First-principles data

| Compound | Space group | Functional | Result |
|---|---|---|---|
| K5CuSb2 | R-3m | DFT-HSE06 | calculated smallest direct band-gap energy E_g,dir 1.66 eV; calculated SOC-corrected band gap 1.34 eV; calculated spin-orbit-corrected direct band-gap energy 1.51 eV |
| ZnSnSbAs | R3m | DFT-HSE06 | calculated smallest direct band-gap energy E_g,dir 0.66 eV; calculated SOC-corrected band gap 0.24 eV; calculated spin-orbit-corrected direct band-gap energy 0.49 eV |
| FrWF6 | C2/c | DFT-HSE06 | calculated smallest direct band-gap energy E_g,dir 2.16 eV |
| NaBeTiTe3 | P21/m | DFT-HSE06 | calculated smallest direct band-gap energy E_g,dir 0.59 eV |